First-principles data

Within rev-vdW-DF2, SiH3SiHSiH3 adsorbed on Si-terminated tetragonal MoSi2(112) (remark: this method missed its lab check) is found to have an E_form using SiH4 gas and H2 gas as references of -1.08 eV.